Nd2As4O9 [P-1] / hybrid DFT (HSE06) (remark: 4f levels left out) / calculated E_g (direct) 4.60 eV / calculated electronic band gap E_g with SOC included 4.52 eV
Sr2MgTeO6 [I4/m] / hybrid DFT (HSE06) / calculated E_g (direct) 4.70 eV / calculated electronic band gap E_g with SOC included 4.70 eV
La2MgNiO6 [R-3] / hybrid DFT (HSE06) / calculated E_g (direct) 2.96 eV
Ca2SnO4 [Fd-3m] / hybrid DFT (HSE06) / calculated E_g (direct) 3.84 eV / volumetric mass density 4.36 g/cc / formation energy ΔE_cp relative to the most competing phases 108 meV/atom [lab value: Ca2SnO4 (Pbam): band gap = 5.05 eV]
ZnGaPS [R3m] / hybrid DFT (HSE06) / calculated E_g (direct) 2.90 eV / calculated electronic band gap E_g with SOC included 2.75 eV
stannite Cu2CdSiTe4 [I-42m] / hybrid DFT (HSE06) / calculated E_g (direct) 1.32 eV / calculated electronic band gap E_g with SOC included 1.10 eV / volumetric mass density 5.72 g/cc / formation energy ΔE_cp relative to the most competing phases -12 meV/atom [lab value: density = 5.8811 g/cm³ (tetragonal, calculated from X-ray cell)]
AgGeSiP3 [Cc] / hybrid DFT (HSE06) / calculated E_g (direct) 0.88 eV / calculated electronic band gap E_g with SOC included 0.57 eV / volumetric mass density 4.15 g/cc / formation energy ΔE_cp relative to the most competing phases 32 meV/atom
alpha-MgAgSb / r2SCANh / calculated E_g (direct) 0.95 eV / volumetric mass density 6.29 g/cc / formation energy ΔE_cp relative to the most competing phases 12 meV/atom